r²SCAN predicts that stannite Cu2HgSiTe4 (I-42m, No. 121) ([110] axis strained uniaxially by +1.5%) has a unit cell dimension a of 6.200 Å, a cell length c of 11.73 Å, a ρ_calc of 6.380 g/cc, a mean nearest-neighbour distance of 2.599 Å, a shortest Cu–X distance (X in the first shell) of 2.574 Å and a first-shell Cu bond distance (max.) of 2.581 Å. In the lab, unstrained Cu2HgSiTe4 (stannite, I-42m) shows a = 6.092, c = 11.831 Å (300 K). In the lab, unstrained Cu2HgSiTe4 (tetragonal, I-42m) shows a density of 6.5416 g/cm³ (calculated from X-ray cell). PBEsol gives a 2D slab of WMoS4 (uniaxially strained in-plane by +1.5%, normal to a shortest lattice vector) a unit cell dimension a of 3.134 Å, a lattice parameter b of 5.528 Å, a mean nearest-neighbour distance of 2.395 Å, a vertical distance between the top and bottom atoms of 3.112 Å, a shortest W–X distance (X in the first shell) of 2.397 Å and a first-shell W bond distance (max.) of 2.403 Å. LDA predicts that fluorite CeO2 has a unit cell dimension a of 5.363 Å, a ρ_calc of 7.412 g/cc, a mean nearest-neighbour distance of 2.322 Å and a minimum Ce–neighbor distance d_min of 2.322 Å. In the lab, it shows a = 5.402 Å (fluorite) and a density of 7.13 g/cm³ (298 K). PBE gives TaNb3As2P2 (Cm) (-0.8% uniaxial strain along [100]) a unit cell dimension a of 11.99 Å, a lattice parameter b of 3.386 Å, a cell length c of 6.876 Å, a ρ_calc of 8.332 g/cc, a mean nearest-neighbour distance of 2.560 Å and a shortest Nb–X distance (X in the first shell) of 2.531 Å. PBE+D3(BJ) predicts that trigonal Hf4ZrSe10 (P-3m1, No. 164) (-1.2% biaxial strain parallel to (0001)) has a unit cell dimension a of 3.678 Å, a cell length c of 30.47 Å, a ρ_calc of 7.420 g/cc, a mean nearest-neighbour distance of 2.661 Å, a shortest Hf–X distance (X in the first shell) of 2.658 Å and a first-shell Hf bond distance (max.) of 2.659 Å. PBEsol predicts that NaMgVO4 (Cmcm) (+2% uniaxial strain along [001]) has a unit cell dimension a of 5.590 Å, a lattice parameter b of 8.733 Å, a cell length c of 6.889 Å, a ρ_calc of 3.204 g/cc, a mean nearest-neighbour distance of 1.829 Å and a shortest V–X distance (X in the first shell) of 1.684 Å. PBEsol gives 4H-ZnS (P63mc) (-0.8% biaxial strain in the (0001) plane) a unit cell dimension a of 3.756 Å, a cell length c of 12.46 Å, a ρ_calc of 4.250 g/cc, a mean nearest-neighbour distance of 2.311 Å, a shortest S–X distance (X in the first shell) of 2.310 Å and a first-shell S bond distance (max.) of 2.321 Å. Measurements on unstrained ZnS (4H, P63mc) find a = 3.82, c = 12.48 Å. Measurements on unstrained ZnS (wurtzite, P63mc) find a density of 4 g/cm³. PBEsol gives tetragonal LuYAl2O6 (P4/mmm, No. 123) (under an applied pressure of 1.5 GPa) a unit cell dimension a of 3.666 Å, a cell length c of 7.331 Å, a ρ_calc of 6.975 g/cc, a mean nearest-neighbour distance of 1.983 Å, a shortest O–X distance (X in the first shell) of 1.827 Å and a first-shell O bond distance (max.) of 1.839 Å. PBE predicts that monoclinic IrPt3Si4 (Pm, No. 6) has a unit cell dimension a of 5.541 Å, a lattice parameter b of 3.618 Å, a cell length c of 6.021 Å, a ρ_calc of 12.24 g/cc, a mean nearest-neighbour distance of 2.425 Å and an angle between the a and c axes of the conventional cell of 90.36 degrees. PBE predicts that a 2D slab of RuOCl2 has a unit cell dimension a of 3.567 Å, a lattice parameter b of 3.673 Å, a mean nearest-neighbour distance of 2.121 Å, a vertical distance between the top and bottom atoms of 3.228 Å, a shortest Cl–X distance (X in the first shell) of 2.406 Å and a first-shell Cl bond distance (max.) of 2.406 Å. PBE gives HoSc2FeB4 (C2/m) a unit cell dimension a of 12.93 Å, a lattice parameter b of 4.813 Å, a cell length c of 7.406 Å and an angle between the a and c axes of the conventional cell of 106.8 degrees. PBE predicts that tetragonal LaLuAl2O6 (I-42m, No. 121) ([110] axis strained uniaxially by +2%) has a unit cell dimension a of 5.348 Å, a cell length c of 7.535 Å, a ρ_calc of 7.152 g/cc, a mean nearest-neighbour distance of 2.007 Å, a shortest La–X distance (X in the first shell) of 2.486 Å and a first-shell La bond distance (max.) of 2.936 Å.